DFT results

Cd8SSeTe6 (Pmm2, no. 25), neutral V_{Cd} (next to 1 Se and 3 Te), supercell of 32 atoms by PBE+D4 -> calculated largest eigenvalue gap in the neighborhood of the Fermi level 0.627 eV, calculated electronic gap between occupied and empty levels 0.000 eV
Ga5P4As (R3m), (11-20) surface, 3.9 Å film by PBE -> γ_surf 0.53 J/m^2